According to r2SCAN, Sr3Zn2Si2 [C2/m] has a plasma frequency of 2.42 eV, a rms Fermi velocity of 3.35 ×10⁵ m/s, a resistivity times mean free path of 31.3 ×10⁻¹⁶ Ω m², a lowest plasma frequency of 1.90 eV, a highest plasma frequency of 2.76 eV and a resistivity times mean free path along best axis of 22.9 ×10⁻¹⁶ Ω m².
According to r2SCAN, CaPd2Ga5 [Immm] has a plasma frequency of 5.30 eV, a rms Fermi velocity of 8.76 ×10⁵ m/s, a resistivity times mean free path of 16.1 ×10⁻¹⁶ Ω m², a lowest plasma frequency of 4.66 eV, a highest plasma frequency of 5.78 eV and a resistivity times mean free path along best axis of 14.0 ×10⁻¹⁶ Ω m².